DFT results

Formula	Space group	Method	Bulk modulus K [GPa]
Nb4YN5	R-3m, #166	r2SCAN	296